DFT results

At the r2SCAN+rVV10 level, the band of the Si-O stretch of OH bonded to Si (mixed with the bend of OH bonded to Si; motion of the slab's own bonds; 5 modes per cell) at the reacting site before the step O-H* + HfCp(NMe2)3 → O-Hf(NMe2)3* + CpH on α-cristobalite SiO2(101) with a single-silanol density of 4.9 nm⁻² (1.6 nm² cell) (remark: such values missed their lab check in r2SCAN+rVV10) shows a minimum harmonic wavenumber among the band's modes of 891 cm^-1 and a max. harmonic freq. in the band of 957 cm^-1.
At the r2SCAN+rVV10 level, the band of the skeletal bend at S bonded to C and three O (the lower in wavenumber of 2 such; 2 modes per cell) at the reacting site after the step OH* + MeSO3H → O3SMe* + H2O on hydroxylated m-HfO2(-111) with 2.3 terminal and 2.3 bridging OH groups per nm² (1.3 nm² cell) (remark: such values missed their lab check in r2SCAN+rVV10; the product may have lower forms) shows a minimum harmonic wavenumber among the band's modes of 374 cm^-1 and a max. harmonic freq. in the band of 407 cm^-1.
According to r2SCAN+rVV10, the band of the rock of CH3 bonded to C (mixed with the rock of CH2 bonded to C and O; the 3rd highest in wavenumber of 3 such; 4 modes per cell) at the reacting site after the step O-H* + Si(OEt)4 → O-Si(OEt)3* + EtOH on amorphous InGaZnO4 surface carrying 6.9 × 10¹⁴ OH/cm² (1.2 nm² cell) (remark: such values missed their lab check in r2SCAN+rVV10; one small patch, and a learned potential made the glass; the product may have lower forms) has a minimum harmonic wavenumber among the band's modes of 796 cm^-1 and a max. harmonic freq. in the band of 827 cm^-1.
According to r2SCAN+rVV10, the band of the skeletal bend at CH bonded to two C and Hf (the lower in wavenumber of 2 such; 2 modes per cell) at the reacting site after the step HfCp(NMe2)3 → Hf(C5H5)(NMe2)2* + NMe2* on bare Si(100), with buckled dimers (p(2×2)) (1.2 nm² cell) (remark: the product may have lower forms) has a minimum harmonic wavenumber among the band's modes of 619 cm^-1 and a max. harmonic freq. in the band of 630 cm^-1.